Simulation summary

[r2SCAN+U+rVV10] HgMnWBr7 (space group C2): volumetric mass density = 5.47 g/cm3
[DFT (r2SCAN)] OsSc2Gd2Cl4 (space group #9): magnetic moment = 0.0 μB/atom